DFT results

Crystal	Case	Theory	Remark	Energy of the parent bulk crystal relative to the bulk monoclinic (P21/c) phase [meV per cation]
unsupported (011) nanosheet comprising 12 cationic layers of orthorhombic Pca21-Hf₀.₅Zr₀.₅O₂	c-axis bulk polarization, alternating hafnium and zirconium planes, uncovered surfaces, face polarity assigned as cut	PBEsol on r2SCAN+rVV10 geometries	not checked against measurements	55.2
unsupported (110) nanosheet comprising 6 cationic layers of t-ZrO₂ (P42/nmc)	reference cell for hkl: 3.6 × 3.6 × 5.2 Å, adsorbate loading per face: 1 HCl per 26 Å²	PBEsol on r2SCAN+rVV10 geometries	not checked against measurements	78.7
a free-standing (001) film of 2 cation layers cut from polar orthorhombic (Pca21) HfO2	polar axis c, 1×2 cell, with 1 × (O²⁻ added on the positive face and O²⁻ taken off on the negative face) per 52 Å² cell, faces named by its polarization as cut	one-shot HSE06 on r2SCAN+rVV10 orbitals and geometries	not checked against measurements	71.9